Simulation summary

Formula & Symmetry & System & Functional & Remark & Segregation energy per Zn atom from the bulk to the relaxed fracture surface (negative for an embrittler) [eV] & Relative change in relaxed work of separation with respect to the pure crystal [%] \\
\hline
Mo (molybdenum) & Im$\bar{3}$m & cleavage along a (100) plane doped with Zn at Mo sites, Zn coverage 2.52 atoms nm⁻² or 1 per 4 primitive 1×1 cells, no net cell charge, cleavage through a 1.58 Å interlayer gap & PBEsol on rescaled r2SCAN geometries & the same calculation in r2SCAN missed its lab check; may be of another magnetic state & -1.99 & -11.5 \\